First-principles data

According to DFT (PBE), trigonal Cd6S3SeTe2 in No. 156 (under biaxial strain of +3% in the (0001) plane) has an energy relative to the unstrained cell of 10.86 meV/atom and a mean in-plane stress, positive in tension of 2.037 GPa.
According to SevenNet-0 (machine-learned potential), monoclinic Ir2PtNiSi4 in No. 6 (under biaxial strain of +1.2% in the (100) plane) has an energy relative to the unstrained cell of 2.841 meV/atom and a mean in-plane stress, positive in tension of 2.642 GPa.